the intermediate in the aqueous cleavage of the Si-H bond of SiH(GeH3)2-H (a cluster model of SiGe) by NH2O⁻ (3 further explicit waters, etchant at 1 mol/L, associative path; at this point: adduct) was studied in ωB97M-V/SMD//B3LYP-D4, where its Wiberg bond index of the Si–H bond to the leaving group equals 0.89, its IAO atomic charge at the Si centre equals 0.57 e, its IAO charge on the leaving H equals -0.18 e and its Si-O Wiberg bond order (new bond) equals 0.39.
Within r2SCAN meta-GGA, a free-standing 0.87 nm diameter [2-1-10] nanowire of Ti in P63/mmc (10 atoms per repeat) (remark: this method missed its lab check on elements' work functions; magnetic here, unlike the bulk, perhaps spuriously) is found to have a WF of 3.72 eV.
Within r²SCAN+rVV10, the reaction Ge-Se + NH3 → Ge-NH2 + H-Se of one molecule with one Ge-Se bond in amorphous GeSe₂ network (at one 2.4 Å bond picked for a low product, with the attacked Ge bonded to 4 Se, and the leaving Se to 1 Se and 1 Ge at an angle of 108° to the bond, at the transition state) (remark: a learned potential made the glass; the highest of 2 saddles; a higher saddle may lie on the way) is found to have a partial charge of the attacked germanium from Bader analysis of 1.16 e, a Bader effective charge of the departing Se atom of -0.32 e, a net atomic charge of the molecule's N from Bader analysis of -1.30 e and a net atomic charge of the transferred H from Bader analysis of 0.47 e.
Within r²SCAN+rVV10, the reaction O-H* + O-GeMe3* → (O)2GeMe2* + CH4 (later ligand exchange; following O-H* + GeMe4 → O-GeMe3* + CH4; the grafted Ge is bonded to one O of the surface) on amorphous SiO₂ surface with 4.1 OH groups per square nanometer (in-plane supercell area of 1.45 nm²) (remark: one patch of a glass that a learned potential made) is found to have a pre-reaction HOMO level of the slab relative to E_vac of -7.37 eV, a slab LUMO energy relative to vacuum before the reaction step of -1.54 eV and a μ_z(TS) − μ_z(initial surface) per cell with z pointing out of the surface of 0.67 e Å.
B on N's site in h-BN in P63/mmc (net spin 1 μB at charge -1 and 0 μB at charge -2) was studied in HSE06 hybrid DFT (remark: one vibration describes it poorly; such values missed their lab check), where its S (q = -1, from the q = -2 geometry) equals 29, its effective mode energy in charge state -1, one-dimensional -1/-2 configuration coordinate equals 38 meV, its S (q = -2, from the q = -1 geometry) equals 13, its effective mode energy in charge state -2, one-dimensional -1/-2 configuration coordinate equals 63 meV and its 0 K emission peak width (FWHM) for capture of a VBM hole by the -2 charge state equals 0.54 eV.
Within LAK on r²SCAN geometries, a Ga atom (bonded to 4 O; 3.58 Å from the defect) at an O vacancy (charge 0; the missing O was bonded to 1 In, 1 Ga and 1 Zn; nearest metals In at 1.3 Å, Ga at 1.7 Å, Zn at 3.2 Å, In at 3.4 Å and Zn at 3.5 Å) in In-Ga-Zn oxide (amorphous, 1:2:1 metal atomic ratio) (remark: such values missed their lab check; a learned potential made the glass; includes a lasting rearrangement of the glass) is found to have a ⁷¹Ga quadrupole coupling C_Q (eQV_zz/h) of 22.5 MHz.
Cl* on Si-terminated IrSi(011), axes b < a < c, pre-covered by 2.5 CH₂CHCH₂*/nm² (in-plane cell area 1.57 nm²) was studied in rev-vdW-DF2 (remark: this method missed its lab check on clean surfaces), where its E_ads (negative if bound) equals -3.22 eV and its weakening of adsorption relative to the clean surface (positive if weaker) equals 0.42 eV.
Within r²SCAN on r²SCAN+rVV10 geometries, an Al atom (bonded to 3 C, and to N of the surface) of intact adsorbed AlEt3 on bare cubic TaN(100), distorted (coverage 0.65 per nm²) (remark: the thin slab distorts; the surface is metastable, as it has a lower form) is found to have an Al Bader charge (ground state) of 2.30 e, a Bader charge of Al with the core hole (hole charge included) of 2.33 e and an extra electrons in the adsorbate's Bader volumes with the core hole relative to the ground state (overestimate of charge transfer) of 0.49.
Within r²SCAN+rVV10//rev-vdW-DF2, the dissociation of adsorbed TaF₅ into adsorbed TaF₄ and F on the Cl-covered, Si-terminated TaSi₂(101̄2) surface (7.9 Cl nm⁻²) (in-plane cell area 1.53 nm²) (remark: the same calculation in rev-vdW-DF2 missed its lab check on clean surfaces' barriers; the surface itself rearranges; the layer rearranges into a lower form than its reference; counts from the reactant's rearranged layer; the top may be too high, as its layer is in a higher form than the reactant's; may include a further rebuilding of the surface) is found to have a forward barrier E_a,fwd, referenced to the adsorbed reactant of 1.80 eV.
A tin atom occupying an antimony lattice site (Sn(Sb)) in Al₂SbAs in #115 (ordered phase of the alloy, optimal growth conditions for incorporation, chemical potentials of 0 eV (Sn) and -0.48 eV (Sb) relative to their elemental references) was studied in r²SCAN+rVV10 with HSE06 band edges (remark: not checked against measurements), where its formation energy at the VBM for charge state 0 equals 1.04 eV, its formation energy at the VBM for charge state -1 equals 1.67 eV and its defect formation energy at mid-gap equals 1.01 eV.
Within rev-vdW-DF2 with HSE06 band edges, a manganese atom occupying an aluminum lattice site (Mn(Al)) in B3 aluminium phosphide (each chemical potential set to the energy per atom of the pure element) (remark: not checked against measurements) is found to have a defect formation energy at mid-gap of 1.94 eV and a stable charge state q at midgap E_F of -1 e.
an O vacancy near the interface of SiO2 on the polar faces of GaN (6.1 Å into the amorphous SiO2 from interface 1, the Ga face, (0001), of GaN against SiO2, total charge 0, reaction: Si-Si + H2 → Si-H + H-Si) was studied in r²SCAN + harmonic transition-state theory (remark: one path at one site in one model; may include a change elsewhere in the stack; only H's modes are counted; no tunnelling; not checked against measurements), where its forward kinetic isotope effect, k_H/k_D, at 125 °C equals 1.6, its forward kinetic isotope effect, k_H/k_D, at 400 °C equals 1.8, its KIE (k_H/k_D) of the reverse reaction at 125 °C equals 2.2 and its KIE (k_H/k_D) of the reverse reaction at 400 °C equals 1.8.
Within RPBE at r²SCAN's lattice, the vacancy-sulfur pair (V(N)–S(N)) in GaN (gallium(III) nitride) (charge +1, C1 symmetry, local vibrational mode: the highest of 3, in a phonon gap) (remark: its lab check passed, but had no case like this) is found to have a ν_harm of 394 cm-1.
The vacancy-tungsten pair (V(Hf)–W(Hf)) in HfZrO₄ (HZO) in #7 (polar o-phase, (001) planes stacked Hf/Zr/Hf/Zr, q = -1, spin state S = 1/2, local symmetry ~C1) was studied in PBEsol on HSE06 geometries (remark: this charge is never the stable one), where its integrated spin density summed over all Hf sites equals -0.01 electrons, its integrated spin density summed over all O sites equals 1.02 electrons, its integrated spin density summed over all W sites equals 0.00 electrons and its integrated spin density summed over all Zr sites equals 0.00 electrons.
Ga on As's site next to N on As's site in zinc-blende GaAs in F-43m (charge 0, spin 1, about Cs symmetry, nucleus: As with 4 Ga at 2.45 to 2.47 Å, 4.02 Å from the atom with the most spin, mean of 2 alike, the lower in isotropic coupling's size of 2 such) was studied in PBEsol on HSE06 geometries (remark: the ground state is unsure), where its eQV_zz/h at the ⁷⁵As nucleus equals 8.15 MHz and its net unpaired spin inside the atomic Voronoi polyhedron equals 0.043 electrons.
an isolated Ni adatom at a close-packed step edge of Cu(100) was studied in DFT (PBEsol) (remark: the same calculation in r2SCAN+rVV10 missed its lab check on metal adatoms), where its adsorption energy at the base of the step, with respect to an isolated atom (negative means binding) equals -4.596 eV.